Calculated properties

amorphous oxide with a metal composition of In:Ga:Zn = 1:1:2, Zn atom (bonded to 4 O; 3.42 Å from the defect) at interstitial H (charge +1; as a hydroxyl; nearest metals Zn at 2.4 Å, Zn at 2.4 Å, Zn at 2.5 Å, In at 2.7 Å and Zn at 2.8 Å); DFT (r2SCAN) (remark: not checked against measurements; a learned potential made the glass; includes a lasting rearrangement of the glass; without the cell's charged background, about 0.2 eV higher per unit of positive charge; with the core hole its sign may differ); Zn 1s binding energy shift without final-state effects, relative to the Zn average in the defect-free film: 0.27 eV; initial-state chemical shift of the Zn 1s XPS binding energy from the same atom's defect-free value: -0.06 eV
reaction Mo((CH3)3CN)2(N(CH3)2)2* → Mo((CH3)3CN)2(N(CH3)2)* + N(CH3)2* on Mo(321) precovered with 1.8 (CH3)3CN per nm², 1.67 nm² cell; rev-vdW-DF2; molybdenum-nitrogen distance in the activated complex (bond being broken): 2.70 Å; magnitude of the TS imaginary frequency with the slab atoms held fixed: 167 cm^-1; Bader charge on the adsorbate in the transition state (net): -1.74 e; zero-point energy contribution to the forward activation barrier: -0.13 eV